Simulation summary

| Formula | Space group | Case | Method | Mean distance to the nearest neighbour [Å] | Shortest distance from V to its first shell of neighbours [Å] | Longest distance from V to its first shell of neighbours [Å] |
|---|---|---|---|---|---|---|
| Al2V5C3 | R-3m | [1-100]–[11-20] shear strain: +1.5% | r²SCAN | 2.147 | 1.982 | 2.087 |